Calculated properties

bare Cu(100) surface, surface Cu atom (bonded to 8 Cu, and to Zn of the adsorbate; level with the adsorbate-free surface's top heavy atom; one of 4 alike) beside the adsorbed product of the step ZnEt2 → ZnEt* + Et*, surface coverage 0.99 nm⁻² | r2SCAN on r2SCAN+rVV10 geometries (remark: the product may have lower forms) | ground-state q_Bader(Cu): -0.05 e | final-state Bader charge of Cu, including the core-hole charge: 0.42 e